Calculated properties

Formula & Space group & System & Functional & Remark & Result \\
\hline
perovskite modification of PbTiO₃ & - & (110) film at +2% biaxial strain, space group P1 & DFT-LDA & not checked against measurements; one mode may be slightly unstable & calculated bandgap energy 1.9 eV \\
reaction Ir(EtCp)(chd)* → Ir(cyclo[C(CHCH3)CHCHCHCH])(chd)* + H* on Ir(111) precovered with 5.6 NH per nm² & - & 1.61 nm² cell, chd: 1,3-cyclohexadiene & rev-vdW-DF2 & this method missed its lab check on clean surfaces' barriers; the barrier may be too high, as the path starts above the reactants' lowest state; counts from the reactant's rearranged layer; the top may be too high, as its layer is in a higher form than the reactant's; the search may have missed a lower arrangement of the layer; it binds differently on the clean surface & coverage-induced shift of the transition-state energy from its clean-surface value, both relative to the gas phase 1.28 eV \\
clean (1̄11) face of ZrO₂ in the monoclinic phase & - & surface Zr atom (bonded to 6 O, and to O of the adsorbate; 1.4 Å below the adsorbate-free surface's top heavy atom) beside reacted SiMe3(OMe) (split into C3H9Si (on O) and CH3O (on Zr)), coverage 0.75 per nm² & r2SCAN on r2SCAN+rVV10 geometries & other products may be lower & Q_Bader of Zr (ground state) 2.65 e; Bader charge of Zr with the core hole (hole charge included) 2.69 e \\
amorphous InGaZnO₄ bearing 6.9 OH groups per square nanometer & - & O atom (in Br2HOSn; bonded to H and Sn, and to Ga of the surface) of the adsorbed product of the step O-SnBr3* + H2O → O-SnBr2(OH)* + HBr (earlier: SnBr4 binds at O-H and loses Br as HBr), coverage 0.86 per nm² & r2SCAN ΔSCF on r2SCAN+rVV10 geometries & its lab check passed, but had no case like this; one small patch, and a learned potential made the glass; the surface is metastable, as it has a lower form; the product may have lower forms & binding energy Eb of the oxygen 1s level with respect to the vacuum level of the surface without adsorbates (calibrated to one measured line) 537.00 eV; O 1s CLS relative to the substrate component 2.45 eV; initial-state O 1s chemical shift referenced to the substrate signal 1.11 eV; final-state contribution to the O 1s core-level shift relative to the substrate peak 1.34 eV \\
amorphous Si₃N₄ with NH₂ and NH surface densities of 4.3 and 4.3 nm⁻² & - & etch step (*N)SiF3 + HF(g) + NH3(g) → *NH + NH3(g) + SiF4(g) (HF breaking the last Si-N back bond, with NH3 as the proton's relay; once the site has reacted with 2 HF), at the Si that starts bonded to F at 1.57, F at 1.58, F at 1.59 and N at 1.68 Å, whose 1.68 Å bond breaks, 1.16 nm² cell & HSE06-D3(BJ)//r2SCAN+rVV10 & not checked against measurements; one patch of a glass that a learned potential made; one site of one small amorphous model; the reference surface relaxed to a lower form; the surface is metastable, as it has a lower form & energy of co-adsorption of both molecules prior to reaction (exothermic negative) -1.47 eV \\
PH₃ on 4H-SiC(0001̄) terminated by one H atom per surface C atom & - & coverage 1.02 per nm², intact & r2SCAN+rVV10 & - & closest nonbonded contact between adsorbate P and surface H 3.11 Å; largest change in phosphorus-hydrogen bond length on adsorption 0.001 Å \\
vitreous HfAl₂O₅ & - & one Ne atom, at one cell's lowest site, centred 2.23 Å from the nearest atom of the undisturbed glass, closest contact Ne to O 2.37 Å, at rest & r2SCAN+rVV10 & a learned potential made the glass & highest harmonic vibrational wavenumber of the guest in the rigid glass 270 cm-1; 2nd highest harmonic vibrational wavenumber of the guest in the rigid glass 200 cm-1; harmonic vibrational frequency of the guest's 3rd highest mode with the glass atoms frozen 170 cm-1 \\
gas-phase dissociative ionization e⁻ + Ti(NH2)3(NMe2) → Ti(NH2)3 + NMe2⁺ (rearranged) + 2 e⁻ & - & - & ωB97M-V//ωB97X-D3(BJ) & not checked against measurements; unsure, as CCSD(T) disagrees & thermodynamic energy threshold E_thr at 0 K 8.80 eV \\
SiO₂ layer on Si₀.₇₅Ge₀.₂₅(001) strained to match silicon in-plane & - & Si dangling bond (backed by two Si and one Ge, a model of the Pb1 centre) near the interface, 1.0 Å into the Si0.75Ge0.25 from interface 1, total charge 0, reaction: Si-H + HCl → Si-Cl + H2 & HISS & one path at one site in one model; not checked against measurements & E(initial) w.r.t. isolated passivated site (q = 0) + gas-phase HCl 0.75 eV; E(TS) w.r.t. isolated passivated site (q = 0) + gas-phase HCl 2.08 eV; EFS relative to isolated neutral passivated site + HCl(g) 1.04 eV; reaction energy at infinite separation of reactants and products 0.26 eV \\
monoclinic HfO₂ & P2₁/c & Lu(Hf), charge +1, spin 1, about C1 symmetry, nucleus: O with 3 Hf at 2.05 to 2.17 Å, 3.86 Å from the atom with the most spin & HSE06 hybrid DFT & a lower, rearranged state exists & net p-electron spin within the atom's projector augmented-wave sphere 0.113 electrons \\
SiH₂I₂* on Mo₃Si(110) (Si-terminated) with 5.9 I per nm² pre-adsorbed & - & 1.35 nm² cell & rev-vdW-DF2 & - & net QTAIM charge on the adsorbate 0.01 e; work function shift upon adsorption -0.04 eV; largest harmonic frequency of the adsorbed species 2192 cm-1 \\
H₃PO₄-promoted aqueous-phase hydrolysis of the Si-N linkage in the SiF₃-N(CH₃)₂ cluster representing SiCN & - & 3 further explicit waters, etchant at 1 mol/L, associative path & PBE0-D3(BJ)/SMD//B3LYP-D4 & this method missed its lab check; the change with temperature is unreliable; rough, as its top isn't a saddle; ωB97M-V's Si-N barriers are far below those from measured etch rates & log₁₀(k_TST/s⁻¹) per bond (80 °C, [etchant] = 1 M) 4.2; log₁₀(k_TST/s⁻¹) per bond (160 °C, [etchant] = 1 M) 6.0 \\